| Crystal | Case | Functional | Remark | Result |
|---|---|---|---|---|
| clean NiAl(110) slab | surface Ni atom (bonded to 6 Al and 3 Ni, and to C and Ni of the adsorbate; level with the adsorbate-free surface's top heavy atom; one of 2 alike) beside intact adsorbed Ni(CO)4, surface concentration Γ = 1.08 nm⁻² | PBEsol ΔSCF on r2SCAN+rVV10 geometries | its lab check passed, but had no case like this; partly dissociated, with a bond stretched by over 18%; at best metastable, as a reacted form is lower | core-level Ni 2p3/2 binding energy (from the Fermi level, calibrated to one measured line) 853.64 eV; core-level Ni 2p3/2 binding-energy shift (relative to the substrate's own line) 0.77 eV |
| clean (010)-oriented NiSi surface (Pnma convention, b shorter than a and c) | surface Ni atom (bonded to 4 Si, and to N of the adsorbate; 0.3 Å above the adsorbate-free surface's top heavy atom) beside intact adsorbed N2, surface concentration Γ = 0.89 nm⁻² | RPBE ΔSCF on r2SCAN+rVV10 geometries | its lab check passed, but had no case like this; the thin slab distorts; the surface is metastable, as it has a lower form; its calibration, in a metal, may not carry over | core-level Ni 2p3/2 binding energy (from the Fermi level, calibrated to one measured line) 853.19 eV |